compound & symmetry & system & method & remark & result \\
\hline
double perovskite MoMgSr2O6(1 0 0) surface & I4/m, #87 & O-terminated, with O beneath & DFT (r2SCAN) & - & filled surface states above valence top 0.54 eV; tensile surface stress averaged over directions 0.4 N/m \\
Hf3ZrO8 & P-1 & (10-2) surface, ending in 4 O over 2 O & DFT (r2SCAN) & - & filled surface states above valence top 0.21 eV; tensile surface stress averaged over directions 0.2 N/m \\
AsO2 & Pnma & (001) surface, ending in 2 O (out of AsO2) over As, As (out of AsO2), 2 O, 2 O, AsO2, As, As and AsO2 & r²SCAN+rVV10 & - & filled surface states above valence top 0.41 eV; empty surface states below conduction bottom 0.23 eV; tensile surface stress averaged over directions -0.9 N/m \\
ErCu3Fe4O12 & Im-3 & (100) surface, ending in half a plane of Fe over 2 O & r²SCAN+U & 4f levels left out & filled surface states above valence top 0.50 eV; tensile surface stress averaged over directions 0.0 N/m \\
CaGeP2O8(1 0 1) surface & C2/m, #12 & terminated by 2 O, with 2 O and P beneath & DFT (r2SCAN) & - & filled surface states above valence top 0.13 eV; empty surface states below conduction bottom 1.25 eV; tensile surface stress averaged over directions 3.1 N/m \\
Bi2TbO4Br(1 1 4) surface & P4/mmm, #123 & BiO2-terminated, with TbBr beneath & DFT (r2SCAN) & 4f levels left out & filled surface states above valence top 0.23 eV; tensile surface stress averaged over directions -0.5 N/m \\
Mn3Ba4O10(0 0 1) surface & Cmce, #64 & terminated by a half layer of O, with BaMnO2, Ba, 2 O, Mn, 2 O, Ba, BaMnO2, 2 O and Mn beneath & r²SCAN+U & - & filled surface states above valence top 0.66 eV; empty surface states below conduction bottom 0.20 eV; tensile surface stress averaged over directions 0.2 N/m \\
layered perovskite Nb2Ca2O7(1 0 -1) surface & P21, #4 & O-terminated, with O and Ca beneath & DFT (r2SCAN) & - & filled surface states above valence top 0.71 eV; tensile surface stress averaged over directions 0.2 N/m \\
Zr3WN6 & Cmc21 & (130) surface, ending in N over Zr and N & DFT (r2SCAN) & - & filled surface states above valence top 0.52 eV; tensile surface stress averaged over directions 0.0 N/m \\
VMgLa2O6(0001) surface & R-3, #148 & terminated by a half layer of Mg, with LaO3 beneath & r²SCAN+U & - & filled surface states above valence top 0.15 eV; tensile surface stress averaged over directions -0.2 N/m \\
Ca2VN3 & C2/c & (001) surface, ending in N over Ca & DFT (r2SCAN) & - & filled surface states above valence top 0.13 eV; tensile surface stress averaged over directions 0.9 N/m \\
willemite (Zn2SiO4) & - & (11-20) facet, terminated by a half layer of O, with 2 O and Zn2Si beneath & DFT (r2SCAN) & - & filled surface states above valence top 0.69 eV; tensile surface stress averaged over directions -0.8 N/m \\
AgB3O5(0 1 0) surface & Pna21, #33 & BO-terminated, with O beneath & DFT (r2SCAN) & - & filled surface states above valence top 0.27 eV; tensile surface stress averaged over directions 0.1 N/m \\
scheelite-type ScLiF4(1 1 2) surface & - & F-terminated, with F and F beneath & DFT (r2SCAN) & - & filled surface states above valence top 0.39 eV; tensile surface stress averaged over directions 1.7 N/m \\
SrCa4O5 & C2/m & (31-2) surface, ending in SrCa4O5 over SrCa4O5 & DFT (r2SCAN) & - & filled surface states above valence top 0.14 eV; empty surface states below conduction bottom 0.60 eV; tensile surface stress averaged over directions 2.0 N/m \\
AgRb2Cl3(1 0 1) surface & Pnma, #62 & Rb-terminated, with Cl, Cl and Cl beneath & r²SCAN+rVV10 & - & filled surface states above valence top 0.22 eV; tensile surface stress averaged over directions -0.1 N/m \\
ZnCaSi2O6 clinopyroxene(1 1 -1) surface & - & Si-terminated, with 2 O beneath & DFT (r2SCAN) & - & filled surface states above valence top 0.19 eV; empty surface states below conduction bottom 0.56 eV; tensile surface stress averaged over directions -1.5 N/m \\
YLa3O6(1 1 1) surface & Ia-3, #206 & terminated by 3 O, with 3 O and 3 O beneath & DFT (r2SCAN) & - & filled surface states above valence top 0.33 eV; tensile surface stress averaged over directions 0.4 N/m \\
pentahydroborite (CaB2O(OH)6·2H2O) & - & (1 0 0) facet, terminated by a half layer of H, with O, H, a half layer of H and H beneath & r²SCAN+rVV10 & - & filled surface states above valence top 0.11 eV; empty surface states below conduction bottom 0.29 eV; tensile surface stress averaged over directions 0.0 N/m \\
Zn3Sr4F14(10-10) surface & P-62m, #189 & Zn-terminated, with 2 F beneath & DFT (r2SCAN) & - & filled surface states above valence top 0.47 eV; tensile surface stress averaged over directions -0.2 N/m \\
simmonsite (AlLiNa2F6) & - & (0 0 1) facet, terminated by a half layer of Na, with F beneath & DFT (r2SCAN) & - & filled surface states above valence top 0.35 eV; tensile surface stress averaged over directions 0.6 N/m \\
zircon-type HoPO4(1 0 0) surface & - & O-terminated, with HoPO2 beneath & DFT (r2SCAN) & 4f levels left out & filled surface states above valence top 0.44 eV; empty surface states below conduction bottom 0.75 eV; tensile surface stress averaged over directions 1.5 N/m \\
WBa3O6(21-34) surface & R-3, #148 & Ba-terminated, with Ba2O6 beneath & DFT (r2SCAN) & - & filled surface states above valence top 0.21 eV; tensile surface stress averaged over directions 0.1 N/m \\
Al2PbO4(1 2 0) surface & Ama2, #40 & terminated by a half layer of O, with O and Al beneath & DFT (r2SCAN) & - & filled surface states above valence top 1.35 eV; empty surface states below conduction bottom 0.49 eV; tensile surface stress averaged over directions -1.0 N/m \\
AlSr2BaO4F(1 0 1) surface & I4/mcm, #140 & terminated by a half layer of O2F, with Sr, O, BaAl, O, Sr, O2F and Sr beneath & DFT (r2SCAN) & - & filled surface states above valence top 0.25 eV; empty surface states below conduction bottom 1.56 eV; tensile surface stress averaged over directions 0.5 N/m \\
SrTiB2O6(10-14) surface & R-3, #148 & O-terminated, with O and B beneath & DFT (r2SCAN) & - & filled surface states above valence top 0.58 eV; tensile surface stress averaged over directions 1.4 N/m \\
tetragonal LaOF(1 0 0) surface & - & LaOF-terminated, with LaOF beneath & DFT (r2SCAN) & - & filled surface states above valence top 0.15 eV; tensile surface stress averaged over directions 0.8 N/m \\
Au2ZnF8(0 0 1) surface & P21/c, #14 & F-terminated, with F and Au beneath & DFT (r2SCAN) & - & filled surface states above valence top 0.28 eV; tensile surface stress averaged over directions -0.4 N/m \\
half-Heusler VRuSb & F-43m & (110) surface, ending in VRuSb over VRuSb & DFT (r2SCAN) & - & filled surface states above valence top 0.10 eV; empty surface states below conduction bottom 0.16 eV; tensile surface stress averaged over directions 2.2 N/m \\
MoHf2O6(0 1 2) surface & P-1, #2 & O-terminated, with O and Hf2MoO2 beneath & r²SCAN+U & - & filled surface states above valence top 0.22 eV; tensile surface stress averaged over directions 3.1 N/m \\
diopside (CaMgSi2O6) & C2/c & (010) surface, ending in half a plane of O over Ca & DFT (r2SCAN) & - & filled surface states above valence top 0.63 eV; empty surface states below conduction bottom 0.41 eV; tensile surface stress averaged over directions 1.0 N/m \\
Hf3Ca2O8(3 1 -1) surface & C2/m, #12 & O-terminated, with O and HfO beneath & DFT (r2SCAN) & - & filled surface states above valence top 0.42 eV; tensile surface stress averaged over directions 0.9 N/m \\